With r²SCAN ΔSCF on HSE06 geometries, we obtain for a Si atom (bonded to 4 C at 1.70 to 1.90 Å; bonded to the added C; 4.0 Å into the 4H-SiC from the interface at the C face (000-1) of 4H-SiC) at interstitial C (charge -2; 5.9 Å into the 4H-SiC from the interface at the C face (000-1) of 4H-SiC) in a stack of SiO2 on the polar faces of 4H-SiC (remark: atoms' shifts narrowly missed their lab check; one small model of the interface; includes a wider rearrangement of the stack; atoms move off their sites; the frozen core made Si's shifts 12% too large in test molecules) a Si 2p BE shift (reference: mean peak position inside defect-free 4H-SiC) of -1.88 eV.
With DD-PBE0 on HSE06 geometries, we obtain for a Zn dopant on an In site (Zn_{In}) in bixbyite In2O3 (Ia-3) (charge 0, spin 1/2, on the In site with 6 O at a mean 2.19 Å, about C2 symmetry, nucleus: Zn with 6 O at 2.10 to 2.20 Å, part of the defect, 2.1 Å from the atom with the most spin) (remark: a lower, rearranged state exists) a zinc-67 nuclear quadrupole coupling constant (NQCC) of -6.04 MHz and a spin-up minus spin-down electron count in the atom's Voronoi cell of 0.007 electrons.